Formula	Space group	System	Theory	Remark	Result
Cs5H3F2	C2/m, #12	-2.4% equibiaxial strain in (001)	r2SCAN+D4	-	E(ε) − E(0) 3.198 meV/atom; avg. in-plane stress (+ = tension) -0.751 GPa
BaCO3	R3m, #160	-0.5% equibiaxial strain in (0001)	r2SCAN+rVV10	doubtful: it relaxed to a cell whose proportions differ from the given one's by over 8%	E(ε) − E(0) 0.192 meV/atom; avg. in-plane stress (+ = tension) -0.476 GPa
MgLa2SnO6	R-3	+2.4% uniaxial strain along [0001], other dimensions held	r2SCAN meta-GGA	-	E(ε) − E(0) 5.487 meV/atom; tension-positive uniaxial stress 5.528 GPa
Rb2SrCd2S4	C2/m	+1% biaxial strain in the (001) plane	PET-OMAD-S (machine-learned potential)	-	E(ε) − E(0) 1.041 meV/atom; avg. in-plane stress (+ = tension) 0.594 GPa
RbTlCuAuI4	C2, #5	under uniaxial strain of +0.5% in the [100] direction	rev-vdW-DF2	-	E(ε) − E(0) 0.067 meV/atom; tension-positive uniaxial stress 0.128 GPa
AgCuMgSnTe4	I-4, #82	under uniaxial strain of +1% in the [001] direction	MACE-MPA-0 (machine-learned potential)	-	E(ε) − E(0) 0.218 meV/atom; tension-positive uniaxial stress 0.219 GPa
Sc2AlN3	Immm, #71	under uniaxial strain of -1.5% in the [001] direction	PET-MAD-S 1.6+D3(BJ) (machine-learned potential)	-	E(ε) − E(0) 3.345 meV/atom; tension-positive uniaxial stress -7.141 GPa
HfTaIn4	P4/mmm, #123	-2% equibiaxial strain in (001)	MACE-MPA-0 (machine-learned potential)	-	E(ε) − E(0) 9.382 meV/atom; avg. in-plane stress (+ = tension) -3.527 GPa
SnSi5	P3m1, #156	+3% equibiaxial strain in (0001)	GFN1-xTB (tight binding)	-	E(ε) − E(0) 18.28 meV/atom; avg. in-plane stress (+ = tension) 3.887 GPa
wurtzite CdSe	P63mc, #186	+1% equibiaxial strain in (10-10)	BEEF-vdW	-	E(ε) − E(0) 0.874 meV/atom; avg. in-plane stress (+ = tension) 0.595 GPa
Li2H4O2BrI	Pmm2, #25	under uniaxial strain of +1% in the [001] direction	DFT (PBEsol)	-	E(ε) − E(0) 0.108 meV/atom; tension-positive uniaxial stress 0.345 GPa
Cs2TlCl3	Immm	+1.5% biaxial strain in the (001) plane	PET-OMAD-S+D3(BJ) (machine-learned potential)	-	E(ε) − E(0) 1.423 meV/atom; avg. in-plane stress (+ = tension) 0.420 GPa
AgPbBr3	Pm	+1.2% biaxial strain in the (001) plane	r2SCAN+rVV10	-	E(ε) − E(0) 0.860 meV/atom; avg. in-plane stress (+ = tension) 0.314 GPa
GaSb3Se4Te2	R3m, #160	under biaxial strain of +1.6% in the (0001) plane, other dimensions fixed	BEEF-vdW	-	E(ε) − E(0) 3.666 meV/atom; avg. in-plane stress (+ = tension) 1.209 GPa
half-Heusler ScAuSn	-	under uniaxial strain of -3% in the [001] direction	PET-OMat-S (machine-learned potential)	-	E(ε) − E(0) 4.983 meV/atom; tension-positive uniaxial stress -2.387 GPa
MgCd2ZnO4	R3m, #160	shear strain of +5.4% between the [0001] and [11-20] directions	r2SCAN meta-GGA	-	E(ε) − E(0) 1.674 meV/atom; stress in shear 0.717 GPa